DFT results

Q: What does LDA on r²SCAN+rVV10 geometries give for a PbZr0.5Ti0.5O3(001) thin-film capacitor (polar tetragonal P4mm phase) with TiN(001) electrodes at zero bias (short circuit) (16 cation planes thick, ending in (Zr,Ti)O2 below and PbO above, ordered alloy, rock-salt TiN strained to fit the film, abrupt single-domain model, at the bottom electrode) (remark: the same calculation in r2SCAN+rVV10 missed its lab check; the electrode is strained by up to 5.5%; sensitive to spin; a band edge may be pinned at the Fermi level; carriers spilled into the film in r2SCAN+rVV10, so barriers and fields reflect a pinned band edge, not the interface; electrons in the film probably pin an interface's barrier; includes any change in the interface's bonding)?
A: The Φ_n(P away from electrode) − Φ_n(P toward electrode) is 0.51 eV.

Task: estimate the HSE result for a defect pair of a vanadium atom occupying a silicon lattice site and a silicon-on-carbon antisite in 4H-SiC (4H polytype, charge -1, spin 1, on the quasi-cubic site of C and the quasi-cubic site of Si, about C3v symmetry, nucleus: Si with 3 C at 1.88 to 1.89 Å and 1 Si at 2.17 Å, 3.78 Å from the atom with the most spin, mean of 3 alike) (remark: the isotropic part lacks core polarization).
Answer: eigenvalue of A(²⁹Si) closest to zero -10.2 MHz, ²⁹Si principal hyperfine coupling constant (intermediate in magnitude) -10.3 MHz and largest-magnitude principal value of the ²⁹Si hyperfine tensor -12.9 MHz

Q: What does ωB97M-V/C-PCM//B3LYP-D4 give for the wet-etch step in which aqueous HF2⁻ breaks the Zr-O bond of the ZrO2 cluster model Zr(OH)3-OZr(OH)3 (explicit solvation by 2 extra H2O, etchant conc. 1 M, alternate mechanism to the lowest found, via initial addition of the new ligand to the metal) (remark: this method missed its lab check; the metal has fewer neighbors than in many solids, so may react far more easily than its film; the metal may hold too few waters; ωB97M-V's barriers on metals are below measured ones; forms with a further bridge, which can be much lower, were left out)?
A: The ΔG‡(25 °C, largest rise from reactants or any earlier minimum) is 76.7 kJ mol⁻¹.

Q: What does HSE06 on r²SCAN geometries give for an O atom (bonded to 2 In and 2 Ga; 2.79 Å from the defect) at interstitial H (charge -1; as H on metal; nearest metals In at 1.8 Å, In at 1.9 Å, Ga at 2.6 Å, Ga at 3.0 Å and Ga at 3.1 Å) in amorphous indium gallium oxide with an atomic In:Ga ratio of 1:2 (remark: such values missed their lab check; a learned potential made the glass; usually not the lowest form at this charge; includes a lasting rearrangement of the glass)?
A: The C_Q(¹⁷O) is -3.04 MHz.